| Compound | Symmetry | Case | Method | Remark | Result |
|---|---|---|---|---|---|
| Aurivillius-phase SrBi2Ta2O9 | Cmc21 | Mo on Ta's site | r2SCAN | - | Q_Bader(Mo), q = +1 2.89 e; Q_Bader(Mo), q = 0 2.66 e; Q_Bader(Mo), q = -1 2.48 e |
| 2H-tungsten diselenide | - | Mo_i | r2SCAN+rVV10 | this charge state isn't settled | Q_Bader(Mo), q = +3 1.29 e; Q_Bader(Mo), q = +2 1.14 e; Q_Bader(Mo), q = +1 0.97 e; Q_Bader(Mo), q = 0 0.76 e; Q_Bader(Mo), q = -1 0.69 e |